Simulation summary

## BaCaCoN2 (C2/m, no. 12), (100)-oriented surface, N termination above Ba
r²SCAN results
remark: The ionisation energy lies outside the usual range, so it may be wrong
moment within spheres of topmost atoms (Co): 1.58 μB